Computed values

According to r²SCAN, Mg2Au (space group Pnma) has a n(Au 5d) per atom summed over filled states of 9.8 and an E_F-referenced center of mass of the occupied Au 5d partial DOS of -5.16 eV.
At the r2SCAN+U+rVV10 level, GdBiCuO4 (space group I4mm, No. 107) shows a n(Gd 5d) per atom summed over filled states of 1.2, a centroid of the occupied Gd 5d PDOS (E_VBM = 0) of -3.16 eV, a n(Gd 4f) per atom summed over filled states of 7.1, a centroid of the occupied Gd 4f PDOS (E_VBM = 0) of -2.53 eV, a n(Bi 6s) per atom summed over filled states of 1.8 and a centroid of the occupied Bi 6s PDOS (E_VBM = 0) of -8.13 eV.